At the HSE level, Ag_B in free-standing monolayer h-BN (remark: depends on the cell's size; not checked against measurements) shows a formation energy when neutral (from fcc Ag and α-B) of 9.60 eV.

At the r2SCAN+rVV10 level, Ti on Mo's site in free-standing monolayer 2H-MoS2 (remark: a lower bound, as the guest's own compounds aren't counted; not checked against measurements) shows a neutral defect formation energy under Mo-rich conditions, with μ_Ti referenced to hcp Ti of -0.21 eV and a neutral defect formation energy under S-rich conditions, with μ_Ti referenced to hcp Ti of -2.99 eV.

According to r2SCAN+rVV10, O adatom on a freestanding 2H-WS2 monolayer (remark: not checked against measurements) has a formation energy of the neutral defect relative to gas-phase O2 of -0.42 eV.

At the r2SCAN+rVV10 level, Hf-doped 2H-WSe2 monolayer (free-standing) with Hf replacing W and a neighbouring adsorbed H atom (remark: the same atoms are lower as another defect; not checked against measurements) shows a formation energy when neutral (from hcp Hf, H2 gas and bcc W) of -0.50 eV.